Rh6Ru2Cr in C2/m, +1.2% biaxial strain in the (001) plane by r²SCAN -> electronic DOS in a window of about ±0.2 eV centered on the Fermi energy 1.087 states/eV per atom, E(ε) − E(0) 6.795 meV atom⁻¹, average in-plane stress (σ_xx + σ_yy)/2 (tensile > 0) 6.528 GPa
LuCaNaF6 in P3 by HSE06 -> computed electronic band gap 9.61 eV
MoTaSSe3 in P-3m1, at 8 GPa by r²SCAN+rVV10 -> cell volume per atom 18.6 Å3/atom
W3VO8 in Pmmn by PBEsol+DMFT -> computed electronic band gap 0.00 eV
C26H16O2 in P21/c, +3% biaxial strain in the (010) plane, other dimensions held by r²SCAN+D3(BJ)-ATM -> CBM effective mass 2.07 m_0
TiNi6Ga in P4/mmm by PBEsol+DMFT -> maximum long-time d-shell magnetic moment in the paramagnetic phase 0.130 μ_B, largest unscreened (instantaneous) d-shell local moment 1.603 μ_B, quasiparticle mass renormalisation 1.548
Sn3ZnIr4Ca2 in P-4m2 by PET-OMAD-S (machine-learned potential) (remark: without LO-TO splitting) -> highest phonon wavenumber at q = 0 (without LO–TO splitting) 235 cm⁻¹
Cu2LiSc2 in I4/mmm by HSE06 -> cell volume per atom 17.8 Å3/atom
Pb5Si4C3 in Pm, at 1 GPa by HSE06 -> electronic DOS in a window of about ±0.4 eV centered on the Fermi energy 0.195 states/eV per atom
ordered In2Al0.5Ga2.5As4Bi in C2, +1.5% shear strain between [010] and [100] by PET-MAD-S 1.6 (machine-learned potential) -> E(ε) − E(0) 0.704 meV atom⁻¹, stress in shear 0.580 GPa
Sn6BiAs in R3m by HSE06 -> computed electronic band gap 0.00 eV
Mo2Nb2CN3 in P3m1, +1.2% uniaxial strain along [0001] by PBEsol -> electronic DOS in a window of about ±0.2 eV centered on the Fermi energy 0.375 states/eV per atom, E(ε) − E(0) 2.662 meV atom⁻¹, stress along the uniaxial loading direction (positive for tension) 7.309 GPa
VMo4 in I4/m by r²SCAN -> ρ_calc 9.505 g/cm³, mean nearest-neighbour distance 2.693 Å, unit-cell parameter a 6.973 Å, c-axis lattice parameter 3.124 Å, average distance from the V site to its 8 nearest neighbors 2.693 Å
ordered CrTeBr0.5I0.5 in Pmm2, spins alternating (110) planes by rev-vdW-DF2 -> ρ_calc 5.641 g/cm³, mean nearest-neighbour distance 2.650 Å
NiPtCoFe in Pmmm, -1% biaxial strain in the (001) plane by PBEsol (remark: doubtful) -> average Fermi velocity 3.627 10⁵ m/s
PdPb in Cmcm by AM05 -> electronic DOS in a window of about ±0.2 eV centered on the Fermi energy 0.512 states/eV per atom, average Fermi velocity 8.268 10⁵ m/s, G_VRH 22.81 GPa, VRH Young's modulus 63.18 GPa, c11 105.6 GPa, c12 85.34 GPa